DFT results

## the reaction Ru(cod)(CO)3* → Ru(cod)(CO)2* + CO* on Ru(0001) precovered with 7.5 CO per nm², 1.59 nm² cell, cod: 1,5-cyclooctadiene
harmonic transition-state theory on rev-vdW-DF2 results
remark: this method missed its lab check on clean surfaces' barriers; a ligand is bound by another atom than usual; may be too fast, as any rise to the separated fragments isn't counted
log10 of the rate constant of the forward reaction in s⁻¹ at 200 °C: 10.8
log10 of the rate constant of the forward reaction in s⁻¹ at 300 °C: 11.1
log10 of the rate constant of the forward reaction in s⁻¹ at 400 °C: 11.3

## HN(CH$_{3}$)$_{2}$* → N(CH$_{3}$)$_{2}$* + H* on Al/Cu-terminated θ-CuAl$_{2}$(101)
harmonic transition-state theory on rev-vdW-DF2 results
remark: this method missed its lab check on barriers
log10 of the rate constant of the forward reaction in s⁻¹ at 200 °C: 4.0
log10 of the rate constant of the forward reaction in s⁻¹ at 300 °C: 5.6
log10 of the rate constant of the forward reaction in s⁻¹ at 400 °C: 6.8
log₁₀(k_−1/s⁻¹), reverse step, per site with θ = 1 for each reacting adsorbate, T = 300 °C: 3.1
log10 of the fraction of gas-phase collisions with the surface that lead to reaction at 300 °C: -1.7

## splitting of CF$_{3}$C(O)$_{2}$CHC(CF$_{3}$)O* into co-products CHC(CF$_{3}$)O* and CF$_{3}$C(O)O* on the (100) face of rhodium
harmonic transition-state theory on rev-vdW-DF2 results
remark: this method missed its lab check on barriers
log10 of the rate constant of the forward reaction in s⁻¹ at 200 °C: 7.5
log10 of the rate constant of the forward reaction in s⁻¹ at 300 °C: 8.6
log10 of the rate constant of the forward reaction in s⁻¹ at 400 °C: 9.3
log₁₀(k_−1/s⁻¹), reverse step, per site with θ = 1 for each reacting adsorbate, T = 300 °C: -1.4

## CH$_{3}$C(O)$_{2}$CHC(CH$_{3}$)O* → acac* + O* on the Ir(100) surface, acac: acetylacetonate
harmonic transition-state theory on optB88-vdW//rev-vdW-DF2 results
remark: the same calculation in rev-vdW-DF2 missed its lab check on barriers
log10 of the rate constant of the forward reaction in s⁻¹ at 200 °C: 12.5
log10 of the rate constant of the forward reaction in s⁻¹ at 300 °C: 12.7
log10 of the rate constant of the forward reaction in s⁻¹ at 400 °C: 12.8
log₁₀(k_−1/s⁻¹), reverse step, per site with θ = 1 for each reacting adsorbate, T = 300 °C: 8.2

## surface step Mo(C$_{6}$H$_{6}$)$_{2}$* → Mo(cyclo[CCHCHCHCHCH])(C$_{6}$H$_{6}$)* + H* on an Mo(321) surface pre-dosed with 10.8 NH per nm², A = 1.67 nm²
harmonic transition-state theory on RPBE//rev-vdW-DF2 results
remark: an adsorbed state may be short-lived; it may split as it lands; may be too fast, as any rise to the separated fragments isn't counted; the reactant is unbound in this method, so this means little
log10 of the rate constant of the forward reaction in s⁻¹ at 200 °C: 2.3
log10 of the rate constant of the forward reaction in s⁻¹ at 300 °C: 4.0
log10 of the rate constant of the forward reaction in s⁻¹ at 400 °C: 5.3